DFT results

## Si on the Ni sublattice at the Σ3 (111)[1-10] symmetric tilt GB of CaF2-type NiSi2, most stable site, one antisite atom per 0.88 nm²
r2SCAN meta-GGA results
nearest-neighbour Si-Si distance of the antisite atom: 2.45 Å
net Bader charge of the antisite Si: -0.29 e
Voronoi cell volume of the Si antisite atom: 15.8 Å³

## cubic Mo (Im-3m), interstitial B diffusion, under 1 bar each of B2H6 and H2, as if the solution stayed dilute and no compound formed
RPBE + harmonic transition-state theory on rescaled r²SCAN geometries and vibrations results
remark: the same calculation in r2SCAN missed its lab check on diffusivities; beyond the dilute limit, so only a formal value
log10 P (permeability in atoms/m/s, T = 800 °C): 15.2

## adsorbate-free Ru(0001), Si atom (in ClSi; bonded to Cl, and to 3 Ru of the surface) of reacted SiCl2 (split into ClSi (on Ru) and Cl (on Ru)), coverage 0.99 per nm²
RPBE ΔSCF on r²SCAN+rVV10 geometries results
remark: its lab check passed, but had no case like this; other products may be lower
EB(Si 2p3/2) (EF = 0, calibrated to one experimental line): 99.39 eV

## TiN(100) (clean surface), C atom (in C6H18HfN3; bonded to 3 H and N; one of 6 alike) of the adsorbed product of the step Hf(NMe2)4 → Hf(NMe2)3* + NMe2*, coverage 0.86 per nm²
RPBE ΔSCF on r²SCAN+rVV10 geometries results
remark: not checked against measurements; the program warned about the relaxation's electronic state; the product may have lower forms; the hole is probably overscreened in this small cell
C 1s core-electron binding energy shift (ΔCEBE) from C attached to 3 H and one N in an isolated Hf(NMe2)4 molecule after adding the work function of the surface without adsorbate: -1.70 eV

## orthorhombic YF3, Ge substitutional on Y
r2SCAN meta-GGA results
nearest-neighbour Ge–F distance, charge state +1: 1.80 Å
Ge displacement from the ideal lattice site, charge state +1: 0.44 Å
nearest-neighbour Ge–F distance, charge state -3: 2.22 Å
Ge displacement from the ideal lattice site, charge state -3: 0.75 Å

## methylated amorphous SiO2 as a model for SiOCH, with 2.8 Si–CH3 nm⁻² and 1.4 OH nm⁻², reaction SiMe3(NHSiMe3) → hmds* + H* (by N-H scission, opening one of the surface's Si-O bonds; SiMe3(NHSiMe3) = hexamethyldisilazane), 1.45 nm² cell
HSE06-D3(BJ)//r²SCAN+rVV10 results
remark: r2SCAN+rVV10 missed its lab check on barriers; a higher saddle may lie on the way; one patch of a glass that a learned potential made; the saddle may be that of another motion; the slab may have a lower form
energy barrier with respect to the adsorbed state: 2.04 eV
apparent activation energy relative to the separated reactants: 0.90 eV

## hexagonal Re2C (P63/mmc)
RPBE + Boltzmann transport results
remark: the same calculation in r2SCAN missed its lab check
a-axis phonon-limited resistivity at 373 K: 15.8 uOhm cm
ρc(373 K), phonon-limited: 6.35 uOhm cm
direction-averaged phonon-limited resistivity at 373 K: 10.5 uOhm cm

## H-Ge(100) surface (2×1, 1 H on each dimer atom), etch step (*Ge)2(*GeH)GeH + CF2(g) → (*Ge)2GeH-CF2-*GeH (CF2 inserting into the Ge-Ge dimer bond), 1.28 nm² cell
transition-state theory on rev-vdW-DF2//r²SCAN+rVV10 results
remark: r2SCAN+rVV10 missed its lab check on barriers
log₁₀ of the barrier-crossing rate (s⁻¹ per free site) from the gas phase at 25 °C and 1 Torr: -5.6
log₁₀ of the barrier-crossing rate (s⁻¹ per free site) from the gas phase at 250 °C and 1 Torr: -2.6
log₁₀ of the barrier-crossing rate (s⁻¹ per free site) from the gas phase at 600 °C and 1 Torr: -0.9
log10 k (k in s⁻¹, reaction from the adsorbed state, 25 °C): 2.4
log10 k (k in s⁻¹, reaction from the adsorbed state, 250 °C): 6.2

## gaseous IrCp(CO)(PH3), name: carbonyl(cyclopentadienyl)(phosphine)iridium
r²SCAN-D4//ωB97X-D3(BJ) results
remark: not checked against measurements
vertical IE: 6.88 eV
adiabatic ionization potential: 6.69 eV

## the gas-phase dissociative ionization e⁻ + Fe(CO)3(CNMe) → Fe(CO)3⁺ + CNMe + 2 e⁻, CNMe: methyl isocyanide
B2GP-PLYP-D3(BJ)//ωB97X-D3(BJ) results
remark: not checked against measurements; a ground state's spin is unsure; spin-contaminated
thermodynamic threshold (T = 0 K): 8.76 eV

## amorphous multicomponent oxide with In, Ga and Zn cations in a mole ratio of 2:1:1, In atom (bonded to 6 O; 3.84 Å from the defect) at an O vacancy (charge 0; the missing O was bonded to 2 In and 2 Zn; nearest metals Zn at 1.6 Å, In at 1.9 Å, In at 2.2 Å, Zn at 2.4 Å and In at 3.5 Å)
r2SCAN meta-GGA results
remark: such values missed their lab check, which had only other elements; a learned potential made the glass
QCC C_Q for In-115: -104 MHz
quadrupolar asymmetry parameter ηQ: 0.68

## monoclinic HfO2 (P21/c), Te on O's site, on the O site with 4 Hf neighbours at a mean 2.20 Å, net spin 1 μB at charge +5 and 0 μB at charge +4, in a metastable form at charge +5
r2SCAN meta-GGA results
remark: it has rearranged away from the named sites; one charge is never the lowest (negative U); an unsure charge correction; such values missed their lab check
emission FWHM at 0 K for electron capture in charge state +5: 0.49 eV

## amorphous layers of HfO2 and SiO2 between TiN(001) contacts with 1.7 × 10¹⁴ cm⁻² of additional oxygen, mean line of the regular N atoms inside the electrode in a stack
LAK ΔSCF on r²SCAN geometries results
remark: one small model of the interface
EB(N 1s) relative to EF, calibrated to one measured peak: 397.12 eV

## H-covered diamond(001)-2×1, reaction CH3(g) + H* → CH4(g) (abstraction by a radical) at a surface C atom, 1.01 nm² cell
ωB97M-V//r²SCAN+rVV10 results
remark: r2SCAN+rVV10 missed its lab check on barriers
activation energy with respect to the adsorbed reactant: 0.60 eV
TS energy vs. separated reactants: 0.47 eV
barrier for the back reaction of the adsorbed products: 0.67 eV
ΔE‡_overall, largest rise from any state to a subsequent one, desorption step included: 0.60 eV

## layered hexagonal AlN, held flat, with Hf substituted on 6.25% of cation sites and 2.08% of cation sites left vacant for charge compensation, stress-free, one quasi-random Al44Hf3N48 cell
HSE06 on r²SCAN+rVV10 geometries results
remark: not checked against measurements
energy relative to the wurtzite-type (B4) structure: 174.6 meV per formula unit

## Ag(111) with 3.5×10¹⁴ F/cm² on its terrace, etch step *AgF + *F → AgF2(g) (the Ag is an adatom, and takes F from the terrace), 1.15 nm² cell
rev-vdW-DF2//r²SCAN+rVV10 results
remark: not checked against measurements
ΔEr for forming the adsorbed products, before they desorb: -0.16 eV
ΔEr to the lowest-energy adsorbed product found: -0.26 eV

## Be interstitial in a-SiO2, charge 0, mean over cells
r2SCAN meta-GGA results
remark: not checked against measurements; a learned potential made the glass; an electronic state is unsure; a lower path may be missing
migration barrier over 10 Å from the lowest-energy site: 3.89 eV

## amorphous In-Ga-Zn oxide (In:Ga:Zn = 2:2:1), O atom (bonded to 2 In, 1 Ga and 1 Zn; 2.89 Å from the defect) at interstitial H (charge -1; as H on metal; nearest metals Zn at 1.6 Å, In at 2.3 Å, In at 2.6 Å, Ga at 3.4 Å and In at 3.6 Å)
r2SCAN meta-GGA results
remark: such values missed their lab check; a learned potential made the glass; usually not the lowest form at this charge; the sign means little, as η is near 1
¹⁷O C_Q: 1.85 MHz
quadrupolar asymmetry parameter ηQ: 0.90

## (120) twin boundary in TiSi2 with the C54 structure, with a the shortest axis and c the longest
r2SCAN meta-GGA results
remark: not checked against measurements; a lower structure may exist
EGB: 1.211 J/m²
excess volume per unit area: 0.19 Å

## near-interface O vacancy in Al2O3/GaN(0001), 2.9 Å into the amorphous Al2O3 from interface 2, the N face, (000-1), of GaN against Al2O3, at a site bonded to 3 Al
r2SCAN meta-GGA results
remark: one site in one model; shallow levels aren't counted; includes a wider rearrangement of the stack; a lower structure may be missing
equilibrium charge state with EF = E_VBM of GaN: 2 e
favored charge state under n-type-limit conditions, EF = EC of GaN: 0.00 e

## pair of neutral Ti and I atoms in vacuum, lowest electronic state found, spin-unrestricted
scalar-relativistic r²SCAN results
excess of α over β electrons at an interatomic distance of 0.4 Å: 1
excess of α over β electrons at an interatomic distance of 0.45 Å: 1
excess of α over β electrons at an interatomic distance of 0.5 Å: 1
excess of α over β electrons at an interatomic distance of 0.6 Å: 1
excess of α over β electrons at an interatomic distance of 0.7 Å: 1
excess of α over β electrons at an interatomic distance of 0.8 Å: 1

## gaseous InI2⁻, singlet, anion of: indium diiodide
ωB97X-D3(BJ) results
ZPE: 0.021 eV

## H2O2 + GaCl2(PH2)(H2O) → H2O + GaCl2(OPH2)(H2O) (in water), undissociated molecules at 1 mol/L in pure water, no explicit solvent
DLPNO-CCSD(T)/CBS//B3LYP-D4 plus ωB97M-V/SMD solvation results
remark: checked against only a few measurements
free energy of reaction ΔGr (T = 25 °C): -333.8 kJ/mol

## gas-phase reaction Zn(C2H5)F → ZnHF + C2H4
transition-state theory on PBE0-D3(BJ) with Lindemann falloff results
remark: the same calculation in ωB97M-V missed its lab check on main-group rates
lg(k/s⁻¹) at 300 °C in 100 Pa of N2: -8.0

## amorphous In-Ga-Zn oxide (In:Ga:Zn = 3:1:2), O atom (bonded to 1 In, 1 Ga and 1 Zn; 2.39 Å from the defect) at interstitial H (charge +1; as a hydroxyl; nearest metals Zn at 2.5 Å, In at 2.7 Å, Ga at 2.8 Å, Ga at 3.0 Å and In at 3.1 Å)
HSE06 on r²SCAN geometries results
remark: such values missed their lab check; a learned potential made the glass; the structure isn't a minimum in HSE06
¹⁷O C_Q: 5.09 MHz

## gaseous SiH3OCH(CH3)2, 10 Pa in 100 Pa of N2
unimolecular rate theory on CCSD(T)//PBE0-D3(BJ) results
remark: the same calculation in ωB97M-V missed its lab check on main-group rates
log10 of the total unimolecular decomposition rate constant in s⁻¹ at 100 °C, one-step channels: -22.6
log10 of the total unimolecular decomposition rate constant in s⁻¹ at 200 °C, one-step channels: -14.9
log10 of the total unimolecular decomposition rate constant in s⁻¹ at 300 °C, one-step channels: -9.9
log10 of the total unimolecular decomposition rate constant in s⁻¹ at 400 °C, one-step channels: -6.4
temperature where the summed rate of all one-step unimolecular decomposition channels equals 0.01 s⁻¹: 580 °C

## Ir(111)/w-ZnO(0001)/Ir(111) capacitor in short circuit, 8 cation planes thick, fcc Ir strained to fit the film, abrupt single-domain model
r²SCAN+rVV10 results
remark: this method missed its lab check; carriers spilled into the film in r2SCAN+rVV10, so barriers and fields reflect a pinned band edge, not the interface; includes any change in the interface's bonding
switching-induced shift of the electron injection barrier (P away from minus toward the electrode): -0.93 eV
n-type SBH difference between polarization states (away from minus toward the electrode, scaled to large film thickness): -0.88 eV
λ_eff: -0.046 Å

## (Al + F)-doped rutile TiO2 (8-f.u. cell, 1 Ti replaced with Al, 1 O replaced with F), lowest arrangement found, stress-free, space group Cm
r²SCAN+rVV10 results
remark: not checked against measurements
average length of the bonds to aluminum: 1.902 Å
smallest nearest-neighbor distance around Al: 1.882 Å
ECN of Al: 6
maximum displacement of aluminum atoms from their ideal sites: 0.03 Å
average length of the bonds to titanium: 1.940 Å
smallest nearest-neighbor distance around Ti: 1.793 Å

## the reaction Rh(acac)* + H* → Rh* + Hacac* on Si-terminated MnP-type RhSi(011) (axes b < a < c), Hacac: acetylacetone (enol), acac: acetylacetonate
harmonic transition-state theory on RPBE//rev-vdW-DF2 results
remark: the saddle is only one stage's, and another may be higher; the barrier may be far too high, as the path may not begin at the reactant's lowest pose; DFT didn't follow the whole path
log10 of the forward rate constant in s⁻¹ at 200 °C, per site at unit coverages: -1.3
log10 of the forward rate constant in s⁻¹ at 300 °C, per site at unit coverages: 1.5
log10 of the forward rate constant in s⁻¹ at 400 °C, per site at unit coverages: 3.5
log₁₀(k_−1/s⁻¹), reverse step, per site with θ = 1 for each reacting adsorbate, T = 300 °C: 12.0

## aluminum at a coherent Σ3 (111)[1-10] twin boundary in face-centered cubic rhodium, 1.33 solute atoms per nm²
r2SCAN meta-GGA results
remark: this method missed its lab check
segregation energy at the most favorable segregation site, referenced to the lowest-energy bulk Rh site (negative means segregation is favorable): -0.09 eV

## GaN, complex of a Ge substitutional on Ga and an O substitutional on N, in its lowest form at each charge
HSE06 hybrid DFT results
remark: the pair may not be bound; its two charges lie on unlike sites or axes; not checked against measurements
ε(+2/0) − E_VBM at ΔV/V = -1.5% (hydrostatic): 2.659 eV
ε(+2/0) − E_VBM at ΔV/V = +1.5% (hydrostatic): 2.598 eV
defect level E(+2/0) − Ev, (001) biaxial strain of -2%: 2.641 eV
defect level E(+2/0) − Ev, (001) biaxial strain of +2%: 2.444 eV
ε(+2/0) − E_VBM for the lowest-energy orientation under [100] uniaxial stress at -1% strain: 2.567 eV
ε(+2/0) − E_VBM for the lowest-energy orientation under [100] uniaxial stress at +1% strain: 2.570 eV

## Ta at the coincidence interface of Cu(111) with Ta-terminated WC-type TaN(0001), one solute atom per 0.66 nm², matched at 4:3 surface cells, rotated by 30°, TaN strained by -0.6% and -0.6%
r2SCAN meta-GGA results
remark: this method missed its lab check; an idealized interface, with no sites tried inside the TaN; the host has moments that may be an artifact; the conductor would break within itself first
solute-induced change in the work of separation per solute atom in the Rice-Wang model, solute on the TaN side after fracture (negative = embrittling): 0.75 eV
ΔW_sep (solute on the TaN fracture surface): 0.18 J/m²